EuI2 (Pbca): theory against experiment

Density: calculated: DFT-PBEsol 5.87 g/cm³; r2SCAN+rVV10 5.67 g/cm³ | experiment: 5.503 g/cm³ (orthorhombic)